Simulation summary

compound; space group; functional; remark; average electron effective mass [mₑ]
Al₂S₂BrI; Pmm2; SG4; doubtful; 0.42
Mg2Sn2P3As; C2; LDA; -; 0.10
Rb₂NaTlI₄; P2/m; r2SCAN+rVV10+SOC; -; 0.59
AgCuGa2SeSTe2; P1; PBEsol; doubtful: the gap is so narrow that the bands may be inverted; 0.04
Cd₄HgSeTe₄; I4̄m2; SOGGA; doubtful: the gap is so narrow that the bands may be inverted; 0.03
Ca2AlAsO6; Fm-3m; PBEsol; -; 0.34
CuAuGa₂S₄; I4̄; r2SCAN; -; 0.13
In₂S₂Te; I4₁md; HSE06; -; 0.25
SrZnO₂; P3₁21; BEEF-vdW; -; 0.37
PbCdBr₂I₂; C2/m; N12; -; 0.38
AgReO₄; I4̄; r2SCAN; -; 1.55
CsAgTe; P6₃/mmc; PBEsol; -; 0.07